Calculated properties

compound; case; method; remark; result
fully strained Si₀.₅Ge₀.₅ on Si(001); "Si atom (bonded to 1 Si at 2.37 Å and 2 Ge at 2.40 to 2.57 Å; 1.9 Å from the defect's centre; 3.5 Å into the Si0.5Ge0.5 from the interface) at a Ge vacancy (charge -1; spin moment 1 μB; 2.1 Å into the Si0.5Ge0.5 from the interface) in a stack"; HSE06 ΔSCF; "atoms' shifts narrowly missed their lab check; one small model of the interface; the mean of any spin-split line; the frozen core made Si's shifts 12% too large in test molecules"; change in the same atom's Si 2p binding energy on introducing the defect -0.05 eV
In-Ga-Zn oxide (amorphous, 4:1:1 metal atomic ratio); O atom (bonded to 3 In and 1 Zn at 2.11 to 2.18 Å), defect-free, quenched sample 7; r2SCAN with semicore states; "such values missed their lab check; a learned potential made the glass"; ¹⁷O quadrupole coupling C_Q (eQV_zz/h) -1.60 MHz
bare tetragonal SrTiO3(001), TiO2-ended; ordered monolayer of the carboxylic acid C11H5F17O2 (R-COOH → RCOO* + H*, R = 1H,1H,2H,2H-perfluorodecyl, H* on a surface anion); optB88-vdW on rev-vdW-DF2 geometries; "not checked against measurements; a small difference, which magnifies errors"; "incremental reaction energy per added molecule (1.65 → 2.20 nm⁻², negative if exothermic) -2.2 eV; incremental reaction energy per added molecule (2.20 → 3.30 nm⁻², negative if exothermic) -3.5 eV"
gas-phase abstraction Rh(EtCp)(chd) + OH → Rh(cyclo[CH2CHCHCHCHCH])(EtCp) + H2O; chd: 1,3-cyclohexadiene; ωB97X-D3(BJ); -; "entropy change of the reaction at 298 K and 1 bar 17.0 J/(mol K); ΔZPE_rxn -1.8 kJ/mol"